DFT results

With HSE06 hybrid DFT, we obtain for rhombohedral RaSrSe2 in R-3m, no. 166 a lowest ω_opt(Γ) (< 0 if imaginary) of 70.13 cm^-1.
Calculations on orthorhombic CoPtCu in Imm2, no. 44 with r2SCAN meta-GGA yield a lowest ω_opt(Γ) (< 0 if imaginary) of -135.2 cm^-1.